DFT results

When a gamma titanium aluminide(110) slab (6.0 Å film) is calculated with DFT-PBEsol, the D(E) averaged from about 0.2 eV below to about 0.2 eV above E$_F$ is 1.223 states/eV per atom.

When a Hf$_5$C$_2$N$_3$(100) slab (R$\bar{3}$m) (8.3 Å film) is calculated with DFT-PBEsol, the D(E) averaged from about 0.2 eV below to about 0.2 eV above E$_F$ is 0.464 states/eV per atom.

When a Fe$_2$Co$_2$Ni(001) slab (C2/m) (5.5 Å film) is calculated with vdW-DF-C09, the D(E) averaged from about 0.2 eV below to about 0.2 eV above E$_F$ is 1.432 states/eV per atom, the near-E$_F$ spin polarization is -76.00 % and the maximum spin magnetic moment on a single atom is 2.990 Bohr magnetons.

When the (010) surface of Ni2GeSi (P21/m) (3.4 Å film) is calculated with DFT-PBE (remark: doubtful), the D(E) averaged from about 0.2 eV below to about 0.2 eV above E$_F$ is 0.323 states/eV per atom.

We ran DFT-PBE on a (001) surface slab of indium (about 13 Å thick, with Zn for the outermost In) (remark: doubtful) and found that its D(E) averaged from about 0.2 eV below to about 0.2 eV above E$_F$ is 0.403 states/eV per atom.

When Mn$_3$Ir (P6$_3$/mmc) is calculated with DFT-PBEsol, the D(E) averaged from about 0.2 eV below to about 0.2 eV above E$_F$ is 1.062 states/eV per atom.

When HfTa$_2$ZrNbC$_5$ (Imm2) is calculated with DFT-PBEsol, the D(E) averaged from about 0.2 eV below to about 0.2 eV above E$_F$ is 0.317 states/eV per atom.

We ran DFT-PBEsol on TaNbCN (R3m) and found that its D(E) averaged from about 0.2 eV below to about 0.2 eV above E$_F$ is 0.295 states/eV per atom and its average band velocity magnitude at E$_F$ is 7.789 10⁵ m/s.

We ran DFT-PBE on a (001) surface slab of nickel (about 9 Å thick) and found that its D(E) averaged from about 0.2 eV below to about 0.2 eV above E$_F$ is 1.657 states/eV per atom, its near-E$_F$ spin polarization is -80.72 % and its maximum spin magnetic moment on a single atom is 0.782 Bohr magnetons.

When a HfWO$_4$(100) slab (I$\bar{4}$m2) (8.1 Å film) is calculated with DFT-PBE, the D(E) averaged from about 0.2 eV below to about 0.2 eV above E$_F$ is 0.481 states/eV per atom.

When a Li$_3$In(110) slab (Fm$\bar{3}$m) (9.4 Å film) is calculated with WC (remark: doubtful), the D(E) averaged from about 0.2 eV below to about 0.2 eV above E$_F$ is 0.449 states/eV per atom.

When an AgCuAl$_2$(010) slab (Cm) (7.4 Å film) is calculated with PBE+D3(BJ) (remark: doubtful), the D(E) averaged from about 0.2 eV below to about 0.2 eV above E$_F$ is 0.258 states/eV per atom.

We ran DFT-PBEsol on a (001) film of CuAl5 (about 13 Å thick ({111} on the underlying cubic axes), with Ga for the outermost Al) (remark: doubtful) and found that its D(E) averaged from about 0.2 eV below to about 0.2 eV above E$_F$ is 0.339 states/eV per atom.

We ran DFT (LDA) on a beta-zirconium monosilicide(001) slab (17.0 Å film) and found that its D(E) averaged from about 0.2 eV below to about 0.2 eV above E$_F$ is 0.380 states/eV per atom.

We ran DFT (LDA) on the (100) surface of TiMoCu2 (Pmn21) (8.8 Å film) and found that its D(E) averaged from about 0.2 eV below to about 0.2 eV above E$_F$ is 0.919 states/eV per atom.

When a (110) surface slab of ScAu$_2$In (about 7 Å thick, with Ag for the outermost Au) is calculated with DFT-PBEsol (remark: doubtful), the D(E) averaged from about 0.2 eV below to about 0.2 eV above E$_F$ is 0.667 states/eV per atom.